Simulation summary

crystal	symmetry	case	functional	remark	result
tetragonal SrHfO₃	-	W-for-Hf substitution, 1 in every 6 substituted	WC	doubtful: the moment doesn't fit the electron count, so bands are partly filled on this k-mesh	net spin magnetisation per cell 1.875 μ_B; largest local magnetic moment (spin contribution) 1.177 μ_B
beta-Ga2O3	C2/m	Ca substituting for Ga (4-fold site), 1 in 12	r²SCAN	-	net spin magnetisation per cell 1 μ_B; largest local magnetic moment (spin contribution) 0.193 μ_B
K₂PtC₆N₆	P-31m	Al-for-C substitution, 1 in every 18 substituted	PBEsol	-	net spin magnetisation per cell 1 μ_B; largest local magnetic moment (spin contribution) 0.662 μ_B
Sr₂SnO₄	Pbam	In-for-Sn substitution, 1 in every 4 substituted	r²SCAN+D3(BJ)	-	net spin magnetisation per cell 1 μ_B; largest local magnetic moment (spin contribution) 0.161 μ_B
Mg2Cr3GaS8	R-3m	neutral Mg vacancy, 28-atom cell	r²SCAN+rVV10	not the ground state	net spin magnetisation per cell 16 μ_B; largest local magnetic moment (spin contribution) 2.862 μ_B
K2PbO2	P-1	F substituting for O (site 1 of 4), 1 in 16	AK13	-	net spin magnetisation per cell 1 μ_B
Cd₂HgSe₃	R3	neutral Cd vacancy (site 2 of 2), calculated in a cell of 24 atoms	SCAN+rVV10	doubtful: the moment doesn't fit the electron count, so bands are partly filled on this k-mesh	net spin magnetisation per cell 1.337 μ_B; largest local magnetic moment (spin contribution) 0.159 μ_B
Mg2Cd4SSe5	Pm	Sb substituting for Se (site 1 of 5), 1 in 10	LDA	doubtful	net spin magnetisation per cell 0.172 μ_B; largest local magnetic moment (spin contribution) 0.045 μ_B
NaF₃	R-3m	O-for-F substitution (4-fold site), 1 in every 24 substituted	PBEsol	-	net spin magnetisation per cell 1 μ_B; largest local magnetic moment (spin contribution) 0.528 μ_B
InSb2Se3	P-3m1	neutral Sb vacancy (3-fold site), 48-atom cell	rVV10	doubtful: the moment doesn't fit the electron count, so bands are partly filled on this k-mesh	net spin magnetisation per cell 0.777 μ_B; largest local magnetic moment (spin contribution) 0.079 μ_B
ZrRuIrAl	F-43m	Co-for-Ru substitution, 1 in every 8 substituted	WC	-	net spin magnetisation per cell 0.997 μ_B; largest local magnetic moment (spin contribution) 0.951 μ_B
CdInGaO4	Cm	neutral In vacancy (6-fold site), 28-atom cell	BEEF-vdW	-	net spin magnetisation per cell 2.999 μ_B; largest local magnetic moment (spin contribution) 0.452 μ_B